crystal	case	theory	remark	result
isolated neutral Se–Ir atom pair	lowest electronic state found, relative to the separated-atom limit	scalar-relativistic ωB97M-V	not checked against measurements	potential energy of interaction with the atoms 0.35 Å apart 8952.6 eV; potential energy of interaction with the atoms 0.4 Å apart 6137.1 eV; potential energy of interaction with the atoms 0.45 Å apart 4331.8 eV; potential energy of interaction with the atoms 0.5 Å apart 3095.5 eV; potential energy of interaction with the atoms 0.6 Å apart 1618.1 eV; potential energy of interaction with the atoms 0.7 Å apart 907.0 eV
gaseous VO(OH)3⁺	doublet, cation of: trihydroxooxovanadium	ωB97X-D3(BJ)	-	zero-point energy 1.164 eV; lowest vibrational frequency in the harmonic approximation 134 cm-1; largest harmonic wavenumber 3809 cm-1
polar o-HfO₂ co-doped on the cation sublattice with La (12.5%) and Nb (12.5%)	no applied stress, Hf₂₄La₄Nb₄O₆₄ quasirandom supercell (one configuration), homogeneous reversal via polar-spacer layer interchange	HSE06 on r2SCAN+rVV10 geometries	not checked against measurements	energy barrier for polarization reversal 12.0 meV per formula unit
Cu2O(100) with 5.6 bridging OH per nm² (a model of copper's native oxide)	reaction O-[C4H12NSi]* + MoCl5 → O-MoCl4* + [C4H12NSi]Cl at a full inhibitor layer of bis(dimethylamino)dimethylsilane (bound by SiMe2(NMe2)2 + H* → SiC4H12N* + C2H7N; 1.4 per nm²), 1.43 nm² cell, gas at 10 Pa	transition-state theory on rev-vdW-DF2//r2SCAN+rVV10	not checked against measurements; with estimated vibrations	log10 of the first-order rate constant for reaction of the adsorbed species, in s⁻¹, at 400 °C -1.1
Ga in place of one Mo atom 2.3 Å below the stepped Mo(321) surface	-	BEEF-vdW on rescaled rev-vdW-DF2 geometries	the same calculation in rev-vdW-DF2 missed its lab check on pure metals	substitutional impurity formation energy (μ_Ga set by gaseous GaH₃ minus 3/2 H₂, μ_Mo by bulk solid Mo) -1.28 eV; energy of the impurity at this site relative to the same kind of site 4.0 Å deep (negative means more stable here) 0.10 eV
amorphous In-Ga-Zn oxide (In:Ga:Zn = 2:1:1)	O atom (bonded to 3 In and 1 Ga; 2.62 Å from the defect) at an O vacancy (charge +2; the missing O was bonded to 4 In; nearest metals In at 2.1 Å, In at 2.2 Å, In at 2.6 Å, In at 2.9 Å and In at 3.5 Å)	LAK on r2SCAN geometries	such values missed their lab check; a learned potential made the glass	¹⁷O quadrupole coupling constant (C_Q) -2.05 MHz
the reaction WF6* + SiH3* → WF5* + SiH3F* on Si-terminated tetragonal WSi2(112)	-	r2SCAN+rVV10//rev-vdW-DF2	the same calculation in rev-vdW-DF2 missed its lab check; only an estimate, as no saddle converged	activation energy relative to the separately adsorbed reactants 0.62 eV
t-phase ZrO₂ (P42/nmc) with 3.12% Sr (cation-site basis) and 1.56% compensating O vacancies (O-site basis)	on a (111) polar-phase template at +1% epitaxial strain, in its own energetically favored orientation, one Zr₃₁SrO₆₃ quasirandom configuration	r2SCAN+rVV10	this method missed its lab check	mean strain-clamped static permittivity, electronic plus ionic 49.1; clamped out-of-plane static dielectric constant, with the fourfold axis tilted about 55° from the normal 36.1; lowest principal static κ at fixed strain 20.8; second-largest principal static permittivity at constant strain 45.5; largest principal static dielectric constant at fixed strain 81.1
4H-SiC	substitutional Re on the Si site (Re_Si), k configuration on the Si sublattice, M(q = +1) = 2 μ_B, M(q = 0) = 1 μ_B	HISS	such barriers missed their lab check, and real ones can be far lower	Marcus barrier for conduction-band electron capture by the +1 charge state 1.11 eV
reaction of adsorbed RuCl₄ with adsorbed H to form adsorbed RuCl₃ and adsorbed HCl on the (110) surface of CsCl-structured RuSi terminated by both Ru and Si	-	rev-vdW-DF2	this method missed its lab check; only an estimate, as no saddle converged	activation energy relative to the separately adsorbed reactants 1.08 eV
Cl adatom on Ni/Si-terminated NiSi(111)	-	rev-vdW-DF2	-	shortest Cl–Si bond length between adsorbate and surface 2.10 Å
gaseous MoO2FCl	name: chlorofluorodioxomolybdenum	binary-encounter-Bethe (BEB) theory on Hartree-Fock orbitals with an ωB97M-V threshold	not checked against measurements; Hartree-Fock's electronic state may differ from DFT's	total EI cross section (15 eV) 0.330 Å²; total EI cross section (20 eV) 1.88 Å²; total EI cross section (30 eV) 4.92 Å²; total EI cross section (50 eV) 7.91 Å²; total EI cross section (70 eV) 8.99 Å²; total EI cross section (100 eV) 9.32 Å²
reaction Ni(cyclo[CCHCHCHCH])(Cp)* → Ni(Cp)* + cyclo[CCHCHCHCH]* on Ni-terminated δ-Ni2Si(100) (axes b < a < c)	-	RPBE//rev-vdW-DF2	-	forward barrier Ea,fwd, referenced to the adsorbed reactant 0.53 eV
H_i point defect near the interface of a-HfO₂ on a-InGa₃Zn₂O₈	within amorphous InGa₃Zn₂O₈, 4.9 Å off interface 1, attached to 1 O in charge state q = +1, to 1 Ga and 1 Zn in charge state q = -1, electron chemical potential at the VBM of a-InGa₃Zn₂O₈, H₂ molecules as reference	HSE06	one site in one model; not checked against measurements	ΔEf, charge state -1 4.01 eV
V_O with added H near the a-HfO₂/a-In₃GaZn₂O₈ interface	distance from interface 1 into the amorphous HfO₂: 2.0 Å	r2SCAN	one site in one model; a lower structure may be missing; the passivant doesn't stay bonded at the defect; its depth differs with its charge; not checked against measurements	Eb(H) at EF = EV of a-In₃GaZn₂O₈ (vs. free H atom, Eb > 0 means bound) 3.96 eV; H binding energy with EF at midgap of a-In₃GaZn₂O₈ (free-atom reference, positive = bound) 3.37 eV; E_bind of H (isolated-atom reference, positive = stable against loss of the atom), EF at the amorphous In₃GaZn₂O₈ CBM 2.78 eV
Si₄₄O₆₆ model of amorphous SiOₓ with x = 1.5	one H2 molecule, most stable site in a single supercell, center 3.05 Å from the nearest unperturbed host atom, shortest guest–host distance d(H–O) = 2.89 Å	PBE0-D3(BJ) on r2SCAN+rVV10 geometries	not checked against measurements; the glass is a bond-switching model	E_sol (vs. free gas, < 0 if bound) -0.16 eV
amorphous SiO₂ with 4.1 OH per 100 Å² of surface	reaction O-H* + RuO4 → O-RuO3(OH)* at a full inhibitor layer of methanesulfonic acid (bound by MeSO3H + OH* → CH3SO3* + H2O; 3.4 per nm²), less one molecule per cell,, supercell area 1.45 nm², p_gas = 10 Pa	transition-state theory on ωB97M-V//r2SCAN+rVV10	not checked against measurements; one patch of a glass that a learned potential made; the slab has a lower form; with estimated vibrations	log10 of the first-order rate constant for reaction of the adsorbed species, in s⁻¹, at 250 °C -3.4
bare C54-phase TiSi₂(001)	reaction C5H13O2Si* → C3H7* + C2H6O2Si* at a full inhibitor layer of trimethoxy(propyl)silane (bound by Si(nPr)(OMe)3 → SiC5H13O2* + CH3O*; 1.3 per nm²), A = 1.57 nm² per cell	transition-state theory on rev-vdW-DF2//r2SCAN+rVV10	r2SCAN+rVV10 missed its lab check on layers' densities and losses; other bonds change too; the products may lie far above their lowest places; the slab has a lower form	log kb (base 10, backward reaction, s⁻¹) at 250 °C 5.8
W(CH)_ads → W_ads + CH_ads on tungsten (110)	-	harmonic transition-state theory on RPBE//rev-vdW-DF2	-	log10 of the forward rate constant in s⁻¹ at 200 °C 11.2; log10 of the forward rate constant in s⁻¹ at 300 °C 11.4; log10 of the forward rate constant in s⁻¹ at 400 °C 11.6; log₁₀(k_−1/s⁻¹), reverse step, per site with θ = 1 for each reacting adsorbate, T = 300 °C 7.8
individual Ir adatom on a bare (-111)-oriented monoclinic HfO₂ substrate	no chemical reaction with the support	HSE06+D3(BJ)//r2SCAN+rVV10	the same calculation in r2SCAN+rVV10 missed its lab check; rests on an intact structure that is metastable against reacting with the surface	adatom binding energy Eb, free-atom reference (positive = bound) 2.73 eV
amorphous InGaZnO₄	In atom (bonded to 6 O; 3.88 Å from the defect) at an O vacancy holding one H (charge +1; as H on metal; the missing O was bonded to 2 In and 1 Zn; nearest metals In at 2.0 Å, In at 2.2 Å, Zn at 2.6 Å, Ga at 3.4 Å and Ga at 3.6 Å)	r2SCAN	such values missed their lab check, which had only other elements; a learned potential made the glass; includes a lasting rearrangement of the glass	C_Q(¹¹⁵In) -222 MHz; quadrupolar asymmetry 0.02
the gas-phase reaction AsMe2(SiH3) → AsMe2 + SiH3	-	a collision-limit estimate on PBE0-D3(BJ)	not checked against measurements	maximum possible log10 k∞ at 200 °C, k∞ in s⁻¹ -10.4; maximum possible log10 k∞ at 300 °C, k∞ in s⁻¹ -5.5; maximum possible log10 k∞ at 400 °C, k∞ in s⁻¹ -2.0
anatase TiO₂	Mg interstitial migration, path: the lowest for long-range travel, charge +2	HSE06	not checked against measurements	E_mig 0.63 eV; migration volume (positive if pressure raises the barrier) 1.9 Å3; biaxial strain sensitivity of the activation energy for migration, (001) plane, tension positive 55 meV/%; minimum strain derivative of the migration barrier over orientations, uniaxial stress along [100] (tensile strain positive) -68 meV/%; maximum strain derivative of the migration barrier over orientations, uniaxial stress along [100] (tensile strain positive) 112 meV/%
wurtzite AlN with Y on 33.3% of the cation sites	(0001) film at -3% biaxial strain, one quasi-random Al32Y16N48 cell	LDA	not checked against measurements	vL along c at constant D 8.27 km s⁻¹